Formula & System & Method & Remark & Result \\
\hline
clean (101)-oriented anatase-type TiO$_{2}$ surface & C atom (bonded to H and 2 C) of intact adsorbed hexafluoroacetylacetone (enol), coverage 0.86 × 10¹⁴ cm⁻² & r2SCAN on r2SCAN+rVV10 geometries & at best metastable, as a reacted form is lower & Bader charge of C (ground state) 0.19 e; Bader charge of C (with the core hole, counting its charge) -1.19 e; adsorbate's gain of Bader electrons with the core hole (which overstates the charge transfer) 0.26 \\
hydroxylated alpha-phase Al$_{2}$O$_{3}$ (0001) with 15.3 × 10¹⁴ bridging OH groups per cm² & C atom (in a molecule with no bond to the surface; bonded to 2 H, C and P) of intact adsorbed BuPO3H2, coverage 0.73 × 10¹⁴ cm⁻² & r2SCAN on r2SCAN+rVV10 geometries & - & Bader charge of C (ground state) -0.67 e; Bader charge of C (with the core hole, counting its charge) -1.38 e; adsorbate's gain of Bader electrons with the core hole (which overstates the charge transfer) 0.08 \\
clean 4H-SiC (11$\bar{2}$0) & C atom (bonded to 2 H, C and S) of intact adsorbed EtSH, coverage 0.93 × 10¹⁴ cm⁻² & r2SCAN on r2SCAN+rVV10 geometries & at best metastable, as a reacted form is lower & Bader charge of C (ground state) -0.06 e \\
adsorbate-free Mo(110) & C atom (in C4H11NSi; bonded to 3 H and C) of reacted SiH3(NEt2) (split into C4H11NSi (on Mo) and 2 × H (on Mo)), coverage 0.89 × 10¹⁴ cm⁻² & r2SCAN on r2SCAN+rVV10 geometries & other products may be lower; the hole is probably overscreened in this small cell; a charge-transfer final state, so the main line may lie higher & Bader charge of C (with the core hole, counting its charge) -1.10 e; adsorbate's gain of Bader electrons with the core hole (which overstates the charge transfer) 0.59 \\
α-cristobalite SiO$_{2}$(101) surface with 4.9 single silanol groups per nm² & C atom (in C7H9MgO3; bonded to H and 2 C; C-C 1.37 to 1.44 Å) of the adsorbed product of the step O-Mg(EtCp)* + O3 → O-Mg(EtCpO3)* (earlier: Mg(EtCp)2 binds at O-H and loses EtCp as EtCpH), coverage 0.61 × 10¹⁴ cm⁻² & r2SCAN on r2SCAN+rVV10 geometries & the product may have lower forms & Bader charge of C (ground state) -0.18 e; Bader charge of C (with the core hole, counting its charge) -1.19 e; adsorbate's gain of Bader electrons with the core hole (which overstates the charge transfer) 0.11 \\
Ru(0001), with a quarter layer of O in hcp hollows (2×2) & C atom (in C2H5Zn; bonded to 3 H and C) of reacted ZnEt2 (split into C2H5Zn (on Ru) and C2H5 (on Ru)), coverage 0.57 per nm² & r2SCAN on r2SCAN+rVV10 geometries & other products may be lower & Bader charge of C (ground state) 0.01 e; Bader charge of C (with the core hole, counting its charge) -1.08 e; adsorbate's gain of Bader electrons with the core hole (which overstates the charge transfer) 0.42 \\
clean β-Si$_{3}$N$_{4}$(0001) surface & C atom (bonded to 3 H and Al) of intact adsorbed AlMe2(OiPr), coverage 0.67 × 10¹⁴ cm⁻² & r2SCAN on r2SCAN+rVV10 geometries & the surface is metastable, as it has a lower form; at best metastable, as a reacted form is lower & Bader charge of C (ground state) -0.78 e; Bader charge of C (with the core hole, counting its charge) -1.40 e; adsorbate's gain of Bader electrons with the core hole (which overstates the charge transfer) 0.14 \\
β-Ga$_{2}$O$_{3}$(010), fluorinated to 2.9 nm⁻² terminal and 8.7 nm⁻² bridging F & C atom (in C3H9Si; bonded to 3 H and Si; one of 3 alike) of reacted SiMe3Cl (split into C3H9Si (on F) and Cl (on Ga)), coverage 0.73 × 10¹⁴ cm⁻² & r2SCAN on r2SCAN+rVV10 geometries & the surface is metastable, as it has a lower form; other products may be lower & Bader charge of C (ground state) -0.72 e; Bader charge of C (with the core hole, counting its charge) -1.43 e; adsorbate's gain of Bader electrons with the core hole (which overstates the charge transfer) 0.08; range of the initial-state C 1s shifts over the like atoms (highest less lowest) 0.25 eV \\
bare zinc-blende ZnS(110) & C atom (bonded to 2 C and N) of intact adsorbed aniline, coverage 0.82 × 10¹⁴ cm⁻² & r2SCAN on r2SCAN+rVV10 geometries & - & Bader charge of C (ground state) 0.27 e; Bader charge of C (with the core hole, counting its charge) -0.86 e; adsorbate's gain of Bader electrons with the core hole (which overstates the charge transfer) 0.16 \\
bare AlN(10-10) & C atom (in C6H14N; bonded to 3 H and C; C-C 1.53 Å; one of 2 alike) of the adsorbed product of the step SiH3(NiPr2) → SiH3* + NiPr2*, coverage 1.08 per nm² & r2SCAN on r2SCAN+rVV10 geometries & the product may have lower forms & Bader charge of C (ground state) -0.17 e; Bader charge of C (with the core hole, counting its charge) -1.21 e; adsorbate's gain of Bader electrons with the core hole (which overstates the charge transfer) 0.17; range of the initial-state C 1s shifts over the like atoms (highest less lowest) 0.08 eV \\
clean (100) surface of TiN & C atom (in C4H10AlO; bonded to 3 H and Al) of the adsorbed product of the step AlMe2(OiPr) → AlMe(OiPr)* + Me*, coverage 0.86 × 10¹⁴ cm⁻² & r2SCAN on r2SCAN+rVV10 geometries & the program warned about the relaxation's electronic state; the product may have lower forms; the hole is probably overscreened in this small cell & Bader charge of C (with the core hole, counting its charge) -1.43 e; adsorbate's gain of Bader electrons with the core hole (which overstates the charge transfer) 0.48 \\
amorphous HfO2 with 6.7 F per nm² & C atom (bonded to 3 C and Ru; one of 2 alike) of intact adsorbed Ru(EtCp)2, coverage 0.84 per nm² & r2SCAN on r2SCAN+rVV10 geometries & one small patch, and a learned potential made the glass; the surface is metastable, as it has a lower form & Bader charge of C (ground state) -0.12 e; Bader charge of C (with the core hole, counting its charge) -1.16 e; adsorbate's gain of Bader electrons with the core hole (which overstates the charge transfer) 0.08; range of the initial-state C 1s shifts over the like atoms (highest less lowest) 0.13 eV \\
clean (10$\bar{1}$0) surface of GaN & C atom (in C5HF6O2; bonded to O and 2 C) of reacted hexafluoroacetylacetone (enol) (split into C5HF6O2 (on Ga and N) and H (on N)), coverage 1.01 × 10¹⁴ cm⁻² & r2SCAN on r2SCAN+rVV10 geometries & other products may be lower & Bader charge of C (ground state) 0.55 e; Bader charge of C (with the core hole, counting its charge) -0.50 e; adsorbate's gain of Bader electrons with the core hole (which overstates the charge transfer) 0.26 \\
MgO(111) after surface hydroxylation, with 13.1 OH/nm² in bridging positions & C atom (in C5H7O2, which has no bond to the surface; bonded to H and 2 C) of reacted acetylacetone (enol) (split into C5H7O2 (with no bond to the surface) and H (on O)), coverage 1.09 × 10¹⁴ cm⁻² & r2SCAN on r2SCAN+rVV10 geometries & other products may be lower & Bader charge of C (ground state) 0.03 e; Bader charge of C (with the core hole, counting its charge) -1.23 e; adsorbate's gain of Bader electrons with the core hole (which overstates the charge transfer) 0.09 \\
a-InGaZnO$_{4}$ functionalized with OH at 6.9 groups/nm² & C atom (in a molecule with no bond to the surface; bonded to O and Co; one of 2 alike) of intact adsorbed CoCp(CO)2, coverage 0.86 × 10¹⁴ cm⁻² & r2SCAN on r2SCAN+rVV10 geometries & one small patch, and a learned potential made the glass; the surface is metastable, as it has a lower form & Bader charge of C (ground state) 0.98 e \\
bixbyite-phase In$_{2}$O$_{3}$(111) after hydroxylation, with 3.4 OH/nm² in bridging positions & C atom (in CH4GaO; bonded to 3 H and Ga) of the adsorbed product of the step O-GaMe2* + H2O → O-GaMe(OH)* + CH4 (earlier: GaMe3 binds at O-H and loses Me as CH4), coverage 0.56 × 10¹⁴ cm⁻² & r2SCAN on r2SCAN+rVV10 geometries & the product may have lower forms & Bader charge of C (ground state) -0.41 e; Bader charge of C (with the core hole, counting its charge) -1.22 e; adsorbate's gain of Bader electrons with the core hole (which overstates the charge transfer) 0.17 \\
bare SnO$_{2}$ rutile (110) surface & C atom (in CHO2; bonded to H and 2 O) of reacted HCOOH (split into CHO2 (on Sn) and H (on O)), coverage 0.78 × 10¹⁴ cm⁻² & r2SCAN on r2SCAN+rVV10 geometries & other products may be lower & Bader charge of C (ground state) 1.65 e \\
one carbon atom introduced into the amorphous Ta$_{50}$C$_{25}$N$_{25}$ structure & single periodic cell, energetically preferred site, surrounded by Ta at 2.07, 2.28, 2.31, 2.35, 2.44 Å & r2SCAN & a most stable site has a host atom moved to another place, and a lower one may have been missed; a learned potential made the glass & Bader charge of C -1.72 e; rough partial volume of C 0.7 Å³; largest displacement of a host atom (one of N) 3.62 Å \\
bare NiSi(010), in the setting Pnma, whose b is the shortest axis & C atom (in C6H7; bonded to 3 H and C) of reacted Pt(MeCp)Me3 (split into C2H6Pt (on Ni and Si), C6H7 (on Ni and Si) and CH3 (on Si)), coverage 0.89 per nm² & r2SCAN on r2SCAN+rVV10 geometries & the thin slab distorts; the surface is metastable, as it has a lower form; other products may be lower & Bader charge of C (ground state) 0.02 e; Bader charge of C (with the core hole, counting its charge) -1.14 e; adsorbate's gain of Bader electrons with the core hole (which overstates the charge transfer) 0.61 \\
bare Ta(110) & C atom (in C5H12AlO; bonded to 3 H and Al) of reacted AlMe2(OiPr) (split into C5H12AlO (on Ta) and H (on Ta)), coverage 0.81 per nm² & r2SCAN on r2SCAN+rVV10 geometries & other products may be lower; a charge-transfer final state, so the main line may lie higher & Bader charge of C (with the core hole, counting its charge) -1.36 e; adsorbate's gain of Bader electrons with the core hole (which overstates the charge transfer) 0.68 \\